{"compound": "Cs2TiO3", "space_group": "No. 63", "method": "r2SCAN+rVV10, averaged at 300 K", "direction-averaged hole mass [m₀]": 8.36}
{"compound": "InGaO3 II", "method": "r2SCAN, averaged at 300 K", "direction-averaged hole mass [m₀]": 2.62}
{"compound": "SrCd2Br6", "space_group": "No. 12", "method": "r2SCAN, averaged at 300 K", "direction-averaged hole mass [m₀]": 2.49}
{"compound": "CdThV2O8", "space_group": "No. 119", "method": "r2SCAN+rVV10, averaged at 300 K", "direction-averaged hole mass [m₀]": 4.87}
{"compound": "GaCl2", "space_group": "No. 52", "method": "r2SCAN+rVV10, averaged at 300 K", "direction-averaged hole mass [m₀]": 2.72}
{"compound": "Pb3(BO3)2", "space_group": "No. 12", "method": "r2SCAN, averaged at 300 K", "direction-averaged hole mass [m₀]": 1.22}
{"compound": "PbSbO2Cl", "space_group": "Cmcm", "method": "a calculation of effective masses (r2SCAN on HSE06+D3's structure, without spin-orbit coupling)", "direction-averaged hole mass [m₀]": 1.47, "electron DOS mass [m₀]": 0.32, "minimum directional electron effective mass [m₀]": 0.29, "m*e along the heaviest axis [m₀]": 0.37, "splitting between the lowest and next conduction bands at the conduction band minimum [eV]": 0.61, "hole density-of-states effective mass [m₀]": 3.24}
{"compound": "CdTh(AsO4)2", "space_group": "No. 119", "method": "r2SCAN+rVV10, averaged at 300 K", "direction-averaged hole mass [m₀]": 3.40}
{"compound": "TlGaF6", "space_group": "No. 47", "method": "r2SCAN, averaged at 300 K", "direction-averaged hole mass [m₀]": 5.21}
{"compound": "Ag2MgF4", "space_group": "No. 139", "method": "r2SCAN, averaged at 300 K", "direction-averaged hole mass [m₀]": 7.31}